Calculated properties

According to r2SCAN, Bi4Ta3Hf2 in Cm has a density of states within about 0.2 eV of the Fermi level of 0.575 states/eV per atom.